Computed values

Mo2B2O9 (C2) | DFT-r2SCAN | magnetic moment 0.00 Bohr magnetons per atom
FeTa3N6 (Cm) | DFT-r2SCAN | magnetic moment 0.00 Bohr magnetons per atom
TaSn2Tl2O5 (P21/c) | DFT-r2SCAN | magnetic moment 0.00 Bohr magnetons per atom
monoclinic GaTlSe2 | DFT-r2SCAN | magnetic moment 0.00 Bohr magnetons per atom
SrPb3Fe4O16B4 (Pm) | r²SCAN+U+rVV10 | magnetic moment 0.00 Bohr magnetons per atom
GeSi2N4 (R-3) | r²SCAN+rVV10 | magnetic moment 0.00 Bohr magnetons per atom
AgNbO3 (R-3) | DFT-r2SCAN | magnetic moment 0.00 Bohr magnetons per atom
Zr7O8N4 (P1) | DFT-HSE06 | magnetic moment 0.00 Bohr magnetons per atom
In2SnO4 (Pbca) | r²SCAN+rVV10 | magnetic moment 0.00 Bohr magnetons per atom
K4MnGa3O8(OH)4 (P1) | DFT-r2SCAN | magnetic moment 0.00 Bohr magnetons per atom
Fe2ZrSi2 (I4/mmm) | DFT-r2SCAN | magnetic moment 0.00 Bohr magnetons per atom
GaCo2BiO5 (P-1) | r²SCAN+U+rVV10 | magnetic moment 0.00 Bohr magnetons per atom